Simulation summary

ordered WGe0.75Si1.25 [Amm2, orthorhombic], neutral tungsten vacancy (next to 1 Ge and 9 Si), 24-atom cell by PBEsol -> electronic density of states near the Fermi level (within about 0.4 eV) 0.236 states/eV per atom
Zr3CN2 [P-3m1, trigonal], neutral nitrogen vacancy, 24-atom cell by PBEsol -> electronic density of states near the Fermi level (within about 0.4 eV) 0.297 states/eV per atom